Simulation summary

At the r²SCAN level, Ca2AgAu3Ge2S8 (space group P2) (remark: doubtful: the cell and its end members may not have kept one structure) shows an E_mix (ref. CaAg2GeS4 and CaAu2GeS4, both I222) of 6.661 meV per atom.